MACE-MPA-0 (machine-learned potential) run on CoLi7 (I4/mmm, tetragonal) (remark: without LO-TO splitting) finished: ω_max(Γ) = 371 cm-1
SevenNet-l3i5 (machine-learned potential) run on YInTe2 (R-3m, rhombohedral) (remark: without LO-TO splitting) finished: ω_max(Γ) = 139 cm-1
HSE run on KNaZn2P2 (P4mm, tetragonal), on the lattice of RbNaZn2P2 (remark: without LO-TO splitting) finished: ω_max(Γ) = 292 cm-1
HSE run on LaYGaZn (F-43m, cubic) (remark: without LO-TO splitting) finished: ω_max(Γ) = 143 cm-1